Calculated properties

PBEsol run on Hf4WIn3 (space group P4/mmm) finished: N(E) within ~0.2 eV of E_F = 0.701 states/eV per atom
r²SCAN-L run on YGe2 (space group P6/mmm, #191), on the lattice of YSi2 finished: N(E) within ~0.2 eV of E_F = 0.563 states/eV per atom, Fermi-surface average of v_F = 6.975 10⁵ m/s
r²SCAN+rVV10 run on NiTa3W2 (space group P4/mmm, #123) finished: N(E) within ~0.2 eV of E_F = 0.870 states/eV per atom
PBEsol run on Ni5VAs (space group P4/mmm, #123) finished: N(E) within ~0.2 eV of E_F = 0.976 states/eV per atom, spin polarization around the Fermi energy = 33.07 %, largest local magnetic moment (spin contribution) = 0.591 Bohr magnetons, magnetocrystalline anisotropy energy (positive for an easy axis) = 0.013 meV atom⁻¹, magnetocrystalline anisotropy energy density (positive for an easy axis) = 0.174 MJ/m³, atomic orbital magnetic moment (most magnetic element) = -0.003 Bohr magnetons
r²SCAN+SOC run on InRh2Mn (space group P4/mmm, #123) finished: N(E) within ~0.2 eV of E_F = 0.421 states/eV per atom, largest local magnetic moment (spin contribution) = 3.979 Bohr magnetons, maximum absolute site-resolved orbital moment m_orb = 0.013 Bohr magnetons
r2SCAN run on rhombohedral perovskite CuLaO3, -2% uniaxial strain along [0001] finished: N(E) within ~0.2 eV of E_F = 0.253 states/eV per atom, E(ε) − E(0) = 3.377 meV atom⁻¹, uniaxial normal stress (compression negative) = -4.474 GPa
BEEF-vdW run on Cu3Mn2 (space group I4/mmm, #139), on the lattice of Mn2Au3 finished: N(E) within ~0.2 eV of E_F = 0.556 states/eV per atom, spin polarization around the Fermi energy = -37.18 %, largest local magnetic moment (spin contribution) = 4.029 Bohr magnetons
r2SCAN run on VHfN2 (space group Pmmn, #59) (remark: not the ground state; doubtful) finished: N(E) within ~0.2 eV of E_F = 0.576 states/eV per atom
SG4 run on PdNb2Se6 (space group C2/m) finished: N(E) within ~0.2 eV of E_F = 0.223 states/eV per atom
r2SCAN run on GaCsCl3 (space group Pm-3m, #221), started as P1 finished: N(E) within ~0.2 eV of E_F = 0.165 states/eV per atom, modulus of rigidity (Hill average) = 16.27 GPa, Hill-averaged Young's modulus = 42.25 GPa, elastic modulus C11 = 53.33 GPa, elastic modulus C12 = 25.66 GPa, elastic modulus C44 = 18.13 GPa
LDA run on CoFePI, sheet (remark: doubtful) finished: N(E) within ~0.2 eV of E_F = 0.519 states/eV per atom
SCAN run on Rh2CaO6 (space group P-31m, #162) (remark: doubtful: the average over energy may be far from the value at the Fermi level itself, and can even change the other way) finished: N(E) within ~0.2 eV of E_F = 0.459 states/eV per atom